DFT results

According to r2SCAN, the (112̄0) facet of TiCoAl₂ (R3̄m) (5.5 Å slab) has a mean nearest-neighbour (NN) spacing of 2.491 Å, a height difference between the highest and lowest nuclei in the film of 4.269 Å and a minimum nearest-neighbour distance of 2.284 Å.
At the r2SCAN level, the (100) facet of Y₃Sn₇ (Cmmm) (8.7 Å slab) shows a mean nearest-neighbour (NN) spacing of 3.029 Å, a height difference between the highest and lowest nuclei in the film of 7.304 Å and a minimum nearest-neighbour distance of 2.900 Å.
At the r2SCAN level, the (11-20) surface of Y2C electride (R-3m) (5.3 Å film) shows a mean nearest-neighbour (NN) spacing of 2.310 Å, a height difference between the highest and lowest nuclei in the film of 3.607 Å and a minimum nearest-neighbour distance of 2.272 Å.
At the r2SCAN level, the (110) facet of Ca₂PdAu (Fm3̄m) (7.5 Å slab) shows a mean nearest-neighbour (NN) spacing of 2.998 Å, a height difference between the highest and lowest nuclei in the film of 5.104 Å and a minimum nearest-neighbour distance of 2.888 Å.
At the HSE06 level, the (112̄0) facet of Hf₂CN₄ (P3̄m1) (5.3 Å slab) shows a mean nearest-neighbour (NN) spacing of 1.697 Å, a height difference between the highest and lowest nuclei in the film of 4.412 Å and a minimum nearest-neighbour distance of 1.224 Å.
According to r2SCAN, the (10-10) surface of Zr2MoB6 (P6/mmm) (18.6 Å film) has a mean nearest-neighbour (NN) spacing of 1.996 Å, a height difference between the highest and lowest nuclei in the film of 17.16 Å and a minimum nearest-neighbour distance of 1.664 Å.
At the HSE06 level, the (100) facet of RbSrCl₂Br (P4/mbm) (7.6 Å slab) shows a mean nearest-neighbour (NN) spacing of 2.954 Å, a height difference between the highest and lowest nuclei in the film of 6.643 Å and a minimum nearest-neighbour distance of 2.735 Å.
According to r2SCAN, the (100) facet of Ta₂VO₆ (P4₂/mnm) (4.8 Å slab) (remark: not the ground state) has a mean nearest-neighbour (NN) spacing of 1.886 Å, a height difference between the highest and lowest nuclei in the film of 4.494 Å and a minimum nearest-neighbour distance of 1.805 Å.
At the r2SCAN level, the (112̄0) facet of IrB₃ (P6̄m2) (8.7 Å slab) shows a mean nearest-neighbour (NN) spacing of 1.799 Å, a height difference between the highest and lowest nuclei in the film of 7.387 Å and a minimum nearest-neighbour distance of 1.579 Å.
According to HSE06, the (112̄0) facet of Th₂N₂Se (P3̄m1) (6.0 Å slab) has a mean nearest-neighbour (NN) spacing of 2.420 Å, a height difference between the highest and lowest nuclei in the film of 4.312 Å and a minimum nearest-neighbour distance of 2.213 Å.
According to HSE06+D3, a 2D form of ZrSe₂Cl₂ (C2/m) (1-layer-thick film) has a mean nearest-neighbour (NN) spacing of 2.461 Å, a thickness t measured between outermost atomic centres of 4.256 Å, a cell parameter a of 6.493 Å and a lattice constant b of 12.18 Å.
At the r2SCAN level, the (110) surface of YbAu2 (I4/mmm) (10.3 Å film) (remark: doubtful) shows a mean nearest-neighbour (NN) spacing of 2.973 Å and a minimum nearest-neighbour distance of 2.947 Å.
At the r2SCAN level, the (110) facet of Au₂AgAl (P4/mmm) (8.7 Å slab) shows a mean nearest-neighbour (NN) spacing of 2.701 Å, a height difference between the highest and lowest nuclei in the film of 6.648 Å and a minimum nearest-neighbour distance of 2.621 Å.
According to r2SCAN, the (112̄0) facet of PdAl₄Si (R3̄m) (6.3 Å slab) has a mean nearest-neighbour (NN) spacing of 2.515 Å, a height difference between the highest and lowest nuclei in the film of 4.326 Å and a minimum nearest-neighbour distance of 2.487 Å.
At the r2SCAN level, the (100) surface of IrPd2Zn5 (I4/mmm) (3.9 Å film) shows a mean nearest-neighbour (NN) spacing of 2.526 Å, a height difference between the highest and lowest nuclei in the film of 3.663 Å and a minimum nearest-neighbour distance of 2.432 Å.
According to HSE06, the (100) facet of Ag₅F₄Br (I4/m) (11.7 Å slab) has a mean nearest-neighbour (NN) spacing of 2.363 Å, a height difference between the highest and lowest nuclei in the film of 10.48 Å and a minimum nearest-neighbour distance of 2.196 Å.
At the r2SCAN level, the (001) surface of HfNi2Te3 (C2/m) (21.3 Å film) shows a mean nearest-neighbour (NN) spacing of 2.530 Å, a height difference between the highest and lowest nuclei in the film of 19.67 Å and a minimum nearest-neighbour distance of 2.436 Å.
According to r2SCAN, the (101) facet of Ir₄Cu (I4/m) (12.8 Å slab) has a mean nearest-neighbour (NN) spacing of 2.590 Å, a height difference between the highest and lowest nuclei in the film of 11.83 Å and a minimum nearest-neighbour distance of 2.489 Å.
According to r2SCAN, the (101) facet of Sc₃Ru₂Ga (P4/mmm) (12.2 Å slab) has a mean nearest-neighbour (NN) spacing of 2.685 Å, a height difference between the highest and lowest nuclei in the film of 10.94 Å and a minimum nearest-neighbour distance of 2.567 Å.
According to HSE06, the (010) facet of Cr₂Ag₂SbS₆ (C2/m) (10.7 Å slab) has a mean nearest-neighbour (NN) spacing of 2.351 Å, a height difference between the highest and lowest nuclei in the film of 9.341 Å and a minimum nearest-neighbour distance of 2.245 Å.
At the r2SCAN level, the (010) facet of Y₄AlCl₅ (C2/m) (3.7 Å slab) shows a mean nearest-neighbour (NN) spacing of 2.721 Å, a height difference between the highest and lowest nuclei in the film of 4.249 Å and a minimum nearest-neighbour distance of 2.644 Å.
According to HSE06+D3, a 2D form of SiTe (Cmc2₁) (1-layer-thick film) has a mean nearest-neighbour (NN) spacing of 2.445 Å, a thickness t measured between outermost atomic centres of 4.444 Å, a cell parameter a of 3.802 Å and a lattice constant b of 4.058 Å.
According to r2SCAN, the (110) surface of GaGe2Bi (I-42d) (6.4 Å film) has a mean nearest-neighbour (NN) spacing of 2.542 Å, a height difference between the highest and lowest nuclei in the film of 5.108 Å and a minimum nearest-neighbour distance of 2.460 Å.
According to r2SCAN, the (100) facet of LaMnFeSi₂ (I4̄m2) (4.0 Å slab) has a mean nearest-neighbour (NN) spacing of 2.460 Å, a height difference between the highest and lowest nuclei in the film of 2.909 Å and a minimum nearest-neighbour distance of 2.311 Å.